* HfS4Zr (C2/m), ordered, space group C2/m, 67% unlike pairs: rev-vdW-DF2 (remark: doubtful: it relaxed to a cell whose proportions differ from the given one's by over 8%) relative energy vs. the C2/m ordering with 33% heteroatomic pairs 0.324 meV/atom